DFT results

At the PBEsol on r2SCAN+rVV10 geometries level, a free-standing (010) slab of antipolar orthorhombic (Pbca) HfO₂ with 6 cation layers (Miller indices referred to a 10.0 × 5.2 × 5.0 Å cell, 5 H₂O adsorbed per 50 Å² surface cell on each side) (remark: not checked against measurements; some molecules are loosely bound and turn easily; sensitive to the arrangement of H) shows an absolute value of the vacuum-level discontinuity across the film of 0.00 eV.

At the LDA on r2SCAN+rVV10 geometries level, a free-standing (100) film of 6 cation layers cut from polar orthorhombic (Pca21) ZrO2 (polar axis c, with 2 HF taken up on each face per 26 Å² cell) (remark: not checked against measurements; sensitive to the arrangement of H) shows an absolute value of the vacuum-level discontinuity across the film of 0.00 eV.

According to LDA on r2SCAN+rVV10 geometries, a free-standing (-101) film of 8 cation layers cut from monoclinic (P21/c) Hf0.5Zr0.5O2 (Hf and Zr in alternate planes, with 1 NH3 taken up on each face per 35 Å² cell) (remark: not checked against measurements; sensitive to the arrangement of H) has an absolute value of the vacuum-level discontinuity across the film of 0.00 eV.